DFT results

Within DD-r2SCAN, the Y-H pair (Y_{Hf}–H_{i}) in baddeleyite-type hafnia (net spin 1 μB at charge -1 and 0 μB at charge -2, in a metastable form at charge -1) (remark: one charge is never the lowest (negative U); the pair isn't bound at some charges; the host also self-traps holes; such barriers missed their lab check, and real ones can be far lower) is found to have a classical hole capture barrier at charge -2 from the configuration coordinate diagram of 0.73 eV and a hole capture barrier from Marcus theory (initial charge state -2) of 0.24 eV. the elementary step (CH3)2NNH2* → CH3N(CH2)NH2* + H* on Cl-covered Ru(0001) with 5.9 preadsorbed Cl atoms per nm² (1.02 nm² cell) was studied in optB88-vdW//rev-vdW-DF2 (remark: the same calculation in rev-vdW-DF2 missed its lab check on clean surfaces' barriers; any barrier to entering the layer is left out), where its E_a,app (from the gas-phase reactant) equals -0.99 eV. Within GGA-PBEsol, the band of the bend of IrH bonded to 9 Ir (the higher in wavenumber of 2 such; one mode per cell) at the reacting site before the step C5H5* + H* → CpH (earlier: CpH dissociates at a bond to H) on clean Ir(111) (1.0 nm² cell) (remark: such values missed their lab check in r2SCAN+rVV10) is found to have a harmonic vibrational frequency of 461 cm^-1. a Pd adatom on Pt(100) was studied in GGA-PBEsol (remark: the same calculation in r2SCAN+rVV10 missed its lab check on barriers), where its lowest-barrier direction's hop activation energy equals 0.922 eV and its activation energy for adatom exchange with a surface atom equals 0.774 eV. Within r²SCAN, interstitial B in cubic AlMo3 (Pm-3n, cubic) (most stable site, B next to 5 Mo and 2 Al) is found to have a smallest ħω of the three localized B modes in a rigid host lattice of 49 meV, a second-lowest of the three local vibrational mode energies of B (host atoms fixed) of 55 meV and a ħω_max of the three B modes (fixed host) of 124 meV. Sb at the Σ3 (111)[1-10] symmetric tilt grain boundary in bcc Mo (one solute atom per 0.69 nm²) was studied in GGA-PBEsol (remark: the same calculation in r2SCAN missed its lab check), where its segregation energy at the preferred site with respect to the substitutional position in bulk Mo (negative = exothermic) equals -1.03 eV. Within transition-state theory on rev-vdW-DF2//r2SCAN+rVV10, the reaction Al(CH3)2* + H* → AlCH3* + CH4(g) (elimination from an adsorbed fragment; the group's CH3 leaves with the other site's H) at two bonded surface atoms (Ga-H and N-Al(CH3)2) on otherwise unpassivated GaN(10-10) surface (1.32 nm² cell) (remark: not checked against measurements; the surface rearranged as it relaxed) is found to have a common logarithm of the rate constant in s⁻¹ for going from the path's initial state over the barrier at 700 °C of 4.0, a common logarithm of the rate constant in s⁻¹ for going from the path's initial state over the barrier at 900 °C of 5.7 and a common logarithm of the rate constant in s⁻¹ for going from the path's initial state over the barrier at 1100 °C of 6.9. Ti at the Ga position in beta-gallium(III) oxide (C2/m, monoclinic) (on the Ga site with 6 O neighbours at a mean 2.00 Å, net spin 0 μB at charge +1 and 1 μB at charge 0) was studied in r²SCAN (remark: from an extrapolated curve; such values missed their lab check), where its lattice relaxation energy in charge state 0, starting from the relaxed structure of charge state +1 equals 0.77 eV and its Huang–Rhys factor S for relaxation in charge state 0 from the geometry of charge state +1 equals 14. Within transition-state theory with Eckart tunneling on PW6B95-D3(BJ)//ωB97X-D3(BJ), the reaction SiH3N(CH3)2(g) + Si2Cl6(g) → SiH3SiCl3(g) + SiCl3N(CH3)2(g) (remark: not checked against measurements) is found to have a log10(k_∞/cm³ molecule⁻¹ s⁻¹) at 100 °C of -31.9, a log10(k_∞/cm³ molecule⁻¹ s⁻¹) at 200 °C of -28.7, a log10(k_∞/cm³ molecule⁻¹ s⁻¹) at 300 °C of -26.5 and a log10(k_∞/cm³ molecule⁻¹ s⁻¹) at 400 °C of -25.0. Within LAK on r2SCAN geometries, an O atom (bonded to 2 Ga and 2 Zn; 3.55 Å from the defect) at interstitial H (charge +1; as a hydroxyl; nearest metals Zn at 2.3 Å, Zn at 2.4 Å, Zn at 2.4 Å, Zn at 2.6 Å and Ga at 3.6 Å) in amorphous Ga-Zn mixed oxide with a molar Ga-to-Zn ratio of 1:1 (remark: such values missed their lab check; a learned potential made the glass) is found to have a ¹⁷O C_Q of 1.53 MHz. substitutional hafnium on an ruthenium site in a-Ru50Ta50 (mean over sites) was studied in PBEsol on r2SCAN geometries (remark: not checked against measurements; a learned potential made the glass; only 1 site gave a value; sites were chosen for an easy hop of the host's atom), where its impurity–vacancy binding energy with a neighboring V_Ru (positive values mean attraction) equals 0.19 eV. CHC(C)CHCHC* → CHCCHCHC* + C* on Al-terminated Ni2Al3(10-11) was studied in r2SCAN+rVV10//rev-vdW-DF2 (remark: not checked against measurements), where its ΔE_rxn (species adsorbed separately) equals -0.92 eV. Within r2SCAN ΔSCF on HSE06 geometries, an added O atom (bonded to 2 Si at 1.61 to 1.62 Å with an angle of 152°; 1.4 Å into the amorphous SiO2 from the Si/SiO2 interface at the channel's upper face) at interstitial O (charge 0; 1.4 Å into the amorphous SiO2 from the Si/SiO2 interface at the channel's upper face) in a stack of HfO2/SiO2 (IL)/Si(001) (remark: atoms' shifts narrowly missed their lab check; one small model of the interface; atoms move off their sites) is found to have an O 1s core-level shift relative to the mean binding energy inside the defect-free amorphous SiO2 on the channel's upper face of -0.26 eV. The reaction W-O + H2 → W-H + H-O of one molecule with one W-O bond in WO3 in the amorphous state (at one 1.69 Å bond picked as typical, with the attacked W bonded to 5 O, and the leaving O to 1 W) was studied in r2SCAN+rVV10 (remark: this method missed its lab check on reaction energies; a learned potential made the glass; its cells are open ones, with large voids; the search is unsure in glasses with a metal; reducing the cations instead may be far more favourable; the attacked bond doesn't fully break), where its free energy change of the reaction at 25 °C with every gaseous species at 1 bar equals 1.45 eV, its free energy change of the reaction at 400 °C with every gaseous species at 1 bar equals 1.93 eV and its free energy change of the reaction at 900 °C with every gaseous species at 1 bar equals 2.57 eV. Within ωB97M-V//ωB97X-D3(BJ), the gas-phase dissociation MnCp(C2H4)(CO)2 → MnCp(C2H4)(CO) + CO (remark: not checked against measurements; the double hybrid and the other functionals disagree; a ground state's spin is unsure) is found to have a 0 K bond dissociation energy of 1.30 eV. The reaction Si-O + NH3 → Si-NH2 + H-O of one molecule with one Si-O bond in TiSi2O6 in the amorphous state (at one 1.61 Å bond picked for a low product, with the attacked Si bonded to 4 O, and the leaving O to 1 Si and 1 Ti at an angle of 159° to the bond, at the transition state) was studied in r2SCAN+rVV10 (remark: a learned potential made the glass; other bonds change too; the highest of 3 saddles), where its Si–O distance for the scissile bond (attacked to departing atom) equals 3.21 angstrom, its Si–N distance (attacked atom to the molecule's N) equals 1.72 angstrom, its N(molecule)–H(transferred) distance equals 1.47 angstrom and its d(O_leaving–H_transferred) equals 1.07 angstrom.